Simulation summary

## NaDySSe (space group R3m)
PBEsol+SOC results
N(E) within ~0.2 eV of EF: 1.383 states/eV per atom
maximum site-projected spin moment: 4.663 Bohr magnetons
maximum absolute m_orb over all atomic sites: 2.990 Bohr magnetons